Formula & Space group & Functional & Formation energy [eV/atom] & experiment \\
\hline
CaF2-type uranium dinitride & - & r²SCAN & -1.56 & - \\
Sr2NbO4 & I4/mmm, #139 & r²SCAN & -3.04 & - \\
MgHgO2 & R-3m, #166 & r²SCAN & -1.69 & - \\
GePN3 & P2_1, #4 & r²SCAN & -0.28 & - \\
ZnPtTeO6 & P-31c & r²SCAN & -1.05 & - \\
Mg2Mn3O8 & C2/m, #12 & r2SCAN+U & -2.26 & - \\
CuGaI4 & I-4 & r2SCAN+rVV10 & -0.45 & - \\
lead metaantimonate & P-31m, #162 & r²SCAN & -1.55 & - \\
AgRu(SO4)2 & C2/m, #12 & r²SCAN & -1.16 & - \\
TlSr2YCu2O7 & P4/mmm, #123 & r²SCAN & -2.10 & - \\
Mn2NbS6 & C2/m, #12 & r2SCAN+rVV10 & -0.89 & - \\
Sr2MnWO6 & P2_1/c, #14 & r2SCAN+U & -2.79 & - \\
Sr2BiSbO6 & C2/m, #12 & r²SCAN & -2.23 & - \\
scandium sesquiselenide & R-3, #148 & r²SCAN & -1.95 & - \\
YbCrTeO6 & P-31c, #163 & r2SCAN+U & -2.28 & - \\
WMo2Te2Se4 & P3m1, #156 & r2SCAN+rVV10 & -0.52 & - \\
Ba2W3O10 & C2/m & r2SCAN+U & -2.61 & - \\
Zr2O(AsO4)2 & C2/m, #12 & r²SCAN & -2.46 & - \\
BaMgTe2 & Pnma, #62 & r2SCAN+rVV10 & -1.54 & - \\
BaPtV2O8 & C2/m, #12 & r²SCAN & -2.29 & - \\
zinc oxysulphate & P2_1/m, #11 & r²SCAN & -1.57 & Zn3O(SO4)2 (phase not stated): formation enthalpy = -2320.4 kJ/mol (298 K) \\
SnB2O3F2 & P31m, #157 & r2SCAN+rVV10 & -2.57 & - \\
LaMn3Rh4O12 & Im-3, #204 & r2SCAN+U & -1.77 & - \\
Sr3Mo2O7 & Immm & r2SCAN+U & -2.70 & - \\
MnAsSe4 & C2/m, #12 & r2SCAN+rVV10 & -0.35 & - \\
Ca2Ag3AsO6 & C2/m, #12 & r²SCAN & -1.62 & - \\
Cs2AgVS4 & Fddd & r2SCAN+rVV10 & -1.16 & - \\
neptunyl(VI) fluoride & R-3m, #166 & r2SCAN+rVV10 & -3.24 & - \\
cubic rubidium cadmium trifluoride & - & r²SCAN & -2.71 & - \\
V3Sn & Pm-3n, #223 & r²SCAN & -0.15 & formation enthalpy = -66.9 kJ/mol, or -0.173 eV/atom (cubic, 298 K) \\
PZT 75/25 & P1, #1 & r²SCAN & -2.66 & - \\
CsGeTaS5 & P-1, #2 & r2SCAN+rVV10 & -1.03 & - \\